DFT results

We ran PET-OMAD-S+D3(BJ) (machine-learned potential) on the point defect Y(In)× (site 1 of 3) in Y2Sc3In3N8 (No. 115) (32-atom cell, chemical potentials of the pure elements) and found that its formation energy is -4.4 eV.
When the point defect Va(Al)× in Ga2Al2PAs3 (No. 42) (40-atom cell, chemical potentials of the pure elements) is calculated with MACE-MPA-0+D3(BJ) (machine-learned potential), the formation energy is 3.2 eV.
We ran DFT-r2SCAN on the point defect Va(C)× (site 2 of 3) in Hf8C5N3 (No. 166) (32-atom cell, chemical potentials of the pure elements) and found that its formation energy is 2.1 eV.
When the point defect Mn(i)× in YMnSi (No. 62) (24-atom cell, chemical potentials of the pure elements) is calculated with DFT-PBEsol (remark: doubtful), the formation energy is 1.7 eV.
We ran r2SCAN+SOC on the point defect Va(Mg)× (10-fold site) in Mg10LaPd2 (No. 2) (26-atom cell, chemical potentials of the pure elements) (remark: doubtful: it includes the strain energy of another functional's geometry) and found that its formation energy is 1.0 eV.
We ran BEEF-vdW on the point defect Va(Zr)× (11-fold site) in Zr3Pd4Sb4 (No. 1) (33-atom cell, chemical potentials of the pure elements) (remark: doubtful: it includes the strain energy of another functional's geometry) and found that its formation energy is 2.5 eV.
When the point defect Y(Mg)× in MgLa2YO (No. 123) (40-atom cell, chemical potentials of the pure elements) is calculated with DFT-r2SCAN, the formation energy is 0.5 eV.
We ran DFT-r2SCAN on the point defect He(i)× in Ca5Ga2Al (No. 69) (32-atom cell, chemical potentials of the pure elements) and found that its formation energy is 0.5 eV.
We ran SevenNet-0 (machine-learned potential) on the point defect Sn(i)× in Sn8Ge7Si (No. 156) (48-atom cell, chemical potentials of the pure elements) and found that its formation energy is 0.6 eV.
When the point defect Va(As)× (next to 4 Ga) in Ga7AlAs2Sb6 (No. 8) (32-atom cell, chemical potentials of the pure elements) is calculated with vdW-DF (remark: doubtful: it includes the strain energy of another functional's geometry), the formation energy is 1.9 eV.
When a neutral P-on-Ga antisite (4-fold site) in Ga2Al4N3P3 (Cm) (24-atom cell, from the pure elements) is calculated with PET-OMat-S (machine-learned potential), the formation energy is 1.9 eV.
When the point defect Va(N)× (next to 1 Al, 2 Ga and 1 Y) in YGaAl2N4 (No. 6) (32-atom cell, chemical potentials of the pure elements) is calculated with DFT-PBEsol, the formation energy is 2.9 eV.
When the point defect Va(P)× (next to 1 Ga and 3 In) in InGa3P2As2 (No. 156) (32-atom cell, chemical potentials of the pure elements) is calculated with DFT-HSE06 (remark: doubtful: it includes the strain energy of another functional's geometry), the formation energy is 2.4 eV.
When a neutral Mo vacancy in TaVMoC2 (R3m) (35-atom cell, from the pure elements) is calculated with DFT-PBEsol, the formation energy is 3.2 eV.
When the point defect Va(N)× (next to 4 Hf and 2 V) in Hf3VCN3 (No. 38) (32-atom cell, chemical potentials of the pure elements) is calculated with DFT-r2SCAN, the formation energy is 2.9 eV.
When a neutral O vacancy in LuLaO2 (R-3m) (28-atom cell, from the pure elements) is calculated with MACE-MPA-0 (machine-learned potential), the formation energy is 6.2 eV.
We ran r2SCAN+D3(BJ)-ATM on a neutral Ga vacancy in Sc2PdGa3 (P63/mmc) (36-atom cell, from the pure elements) (remark: doubtful: it includes the strain energy of another functional's geometry) and found that its formation energy is 1.7 eV.
We ran DFT-r2SCAN on the point defect Se(Mo)× (site 1 of 3) in NbMo3S4Se4 (No. 25) (24-atom cell, chemical potentials of the pure elements) (remark: doubtful: it includes the strain energy of another functional's geometry) and found that its formation energy is 5.8 eV.
When the point defect Va(Cd)× in CdAl2SnO6 (No. 146) (40-atom cell, chemical potentials of the pure elements) is calculated with r2SCAN+D3(BJ), the formation energy is 6.1 eV.
When the point defect Va(C)× in Ba2IrAgC (No. 123) (30-atom cell, chemical potentials of the pure elements) is calculated with PET-OMat-S (machine-learned potential), the formation energy is 0.8 eV.
We ran MACE-MPA-0 (machine-learned potential) on the point defect Va(Hf)× (site 2 of 2) in Hf2Nb2TiC5 (No. 160) (40-atom cell, chemical potentials of the pure elements) and found that its formation energy is 6.5 eV.
We ran DFT-PBEsol on a neutral Hf vacancy in MgHfPt2Sb2 (Fdd2) (24-atom cell, from the pure elements) and found that its formation energy is 3.2 eV.
When the point defect As(Ga)× in GaAl3As3Sb (No. 25) (32-atom cell, chemical potentials of the pure elements) is calculated with DFT-PBEsol, the formation energy is 1.9 eV.
We ran DFT-PBEsol on the point defect Va(Rh)× in TiRhCo4 (No. 216) (24-atom cell, chemical potentials of the pure elements) (remark: doubtful) and found that its formation energy is 3.0 eV.
We ran DFT-r2SCAN on the point defect Ag(Y)× (site 2 of 2) in Y3AgGa12 (No. 123) (32-atom cell, chemical potentials of the pure elements) and found that its formation energy is 3.2 eV.
We ran SOGGA on a neutral Cu vacancy (4-fold site) in La2AgCu3As4 (P-4m2) (30-atom cell, from the pure elements) (remark: doubtful: it includes the strain energy of another functional's geometry) and found that its formation energy is 0.0 eV.
We ran r2SCAN+SOC on the point defect Va(F)× (next to 1 Ag) in SrAg2BiF8 (No. 2) (36-atom cell, chemical potentials of the pure elements) (remark: doubtful: it includes the strain energy of another functional's geometry) and found that its formation energy is 1.8 eV.
When a neutral Sn vacancy in Zn2SnSe4 (P-42m) (28-atom cell, from the pure elements) is calculated with DFT-r2SCAN, the formation energy is 2.9 eV.
When the point defect Zn(Ag)× in MgAgZn2 (No. 119) (32-atom cell, chemical potentials of the pure elements) is calculated with DFT-HSE06 (remark: doubtful: it includes the strain energy of another functional's geometry), the formation energy is 0.3 eV.
We ran DFT-r2SCAN on the point defect S(N)× in Y4CNS2 (No. 164) (32-atom cell, chemical potentials of the pure elements) (remark: doubtful) and found that its formation energy is -0.1 eV.
We ran SCAN on the point defect Va(Al)× in Ni2ZnAl2 (No. 164) (30-atom cell, chemical potentials of the pure elements) (remark: doubtful: it includes the strain energy of another functional's geometry) and found that its formation energy is 3.4 eV.
We ran DFT-HSE06 on a neutral C vacancy (site 4 of 7) in Hf3Nb3TiC7 (Cm) (42-atom cell, from the pure elements) (remark: doubtful: it includes the strain energy of another functional's geometry) and found that its formation energy is 0.7 eV.